Q: What does r²SCAN+rVV10 give for La₆As₂TeS₃ in No. 12?
A: The reflectance (450 nm) is 25 %, the reflectance (550 nm) is 21 %, the reflectance (633 nm) is 11 % and the reflectance (650 nm) is 9 %.

Task: estimate the r²SCAN result for vanadium molybdenum arsenide (V₆Mo₅As) in No. 71.
Answer: unscreened plasma energy of free electrons 3.45 eV, least unscreened plasma energy over polarisations 3.19 eV, lowest plasmon 12.74 eV, sunlight absorbed by an opaque piece 36 %, daylight through a 10 nm film 14 % and width of hyperbolic range 0.00 eV

Task: estimate the r²SCAN+SOC result for calcium iodide (CaI₂) in No. 164.
Answer: valence spin splitting 0.00 meV, valence spin splitting coefficient α 0.00 eV Å, conduction spin splitting 0.00 meV and conduction spin splitting coefficient α 0.00 eV Å

Task: estimate the r²SCAN+rVV10 result for C₁₂H₁₇AlK₄O₁₈ in No. 2.
Answer: formation energy -1.15 eV/atom

Q: What does r²SCAN shifted to the HSE06 gap give for cesium neodymium oxide (CsNdO₂) in No. 194?
A: The refractive index at 589 nm (across c) is 1.99 and the refractive index at 589 nm (along c) is 1.93.

Task: estimate the r²SCAN+rVV10 result for Sb₂TeS₂ in No. 166.
Answer: bulk modulus 35 GPa

Q: What does r²SCAN give for intermetallic Pd₈Ag in No. 139?
A: The formation energy is 0.00 eV/atom.

Q: What does r²SCAN+rVV10 give for C12H10Cl2NNaO5 in P-1?
A: The gap slope with pressure is -91.4 meV/GPa, the theoretical gap slope with log volume is 1.42 eV, the theoretical least direct gap slope with log volume is 0.99 eV and the hydrostatic bulk modulus is 15.6 GPa.